Calculated properties

low-density a-InGaZnO<sub>4</sub> model with ρ = 5.24 g·cm⁻³, O atom (bonded to 2 In and 2 Zn; 2.76 Å from the defect) at an O vacancy holding two H (charge 0; as two H on metals; the missing O was bonded to 2 Ga and 1 Zn; nearest metals Ga at 1.9 Å, Zn at 2.1 Å, Ga at 2.2 Å, In at 3.4 Å and Ga at 3.7 Å) by HSE06 on r2SCAN geometries (remark: such values missed their lab check; a learned potential made the glass) → C_Q(¹⁷O) -1.91 MHz